DFT results

* H at an interstitial site in amorphous In-W oxide (In:W = 5:1 at. ratio), 165-atom sample no. 1, Fermi level at the conduction band minimum, against ½H2: DFT-r2SCAN (remark: a learned potential made the glass; not checked against measurements; includes a lasting rearrangement of the glass) E_form at the most stable site (OH beside 2 trapped e⁻, q = -1) -0.47 eV
* interstitial hydrogen in amorphous indium silicon zinc oxide (In:Si:Zn = 3:1:2), 145-atom sample no. 4, Fermi level at the conduction band minimum, against ½H2: HSE06 (relaxed in HSE06) (remark: a learned potential made the glass; not checked against measurements; includes a lasting rearrangement of the glass) E_form at the most stable site (OH beside 2 trapped e⁻, q = -1) 0.01 eV
* H at an interstitial site in amorphous In-Sn oxide (In:Sn = 5:1 at. ratio), 155-atom sample no. 6, Fermi level at the conduction band minimum, against ½H2: HISS (remark: a learned potential made the glass; not checked against measurements) formation energy at the most stable site in charge state +1 -1.50 eV, formation energy E_f at the most favorable site for charge -1, with the -1 state restricted to the hydride 0.86 eV
* interstitial H in amorphous In-Si oxide (In:Si = 5:1), 155-atom sample no. 3, Fermi level at the conduction band minimum, against ½H2: DFT-HSE06 (remark: a learned potential made the glass; not checked against measurements) formation energy at the most stable site in charge state +1 -1.34 eV, formation energy E_f at the most favorable site for charge -1, with the -1 state restricted to the hydride 0.23 eV
* interstitial H in amorphous Ga-Zn oxide (Ga:Zn = 1:2), 156-atom sample no. 3, Fermi level at the conduction band minimum, against ½H2: DD-PBE0 (remark: a learned potential made the glass; not checked against measurements) E_form at the most stable site (OH beside 2 trapped e⁻, q = -1) -0.24 eV
* H_int in a-InGaSnZnO, In:Ga:Sn:Zn = 2:1:1:2, 145-atom sample no. 5, Fermi level at the conduction band minimum, against ½H2: HISS (remark: a learned potential made the glass; not checked against measurements) formation energy at the most stable site in charge state +1 -1.28 eV, formation energy E_f at the most favorable site for charge -1, with the -1 state restricted to the hydride 0.39 eV, E_form at the most stable site (OH beside 2 trapped e⁻, q = -1) -0.67 eV
* H at an interstitial site in amorphous In-Ga oxide (In:Ga = 2:1 at. ratio), 180-atom sample no. 1, Fermi level at the conduction band minimum, against ½H2: HISS (remark: a learned potential made the glass; not checked against measurements; includes a lasting rearrangement of the glass) E_form at the most stable site (OH beside 2 trapped e⁻, q = -1) -0.07 eV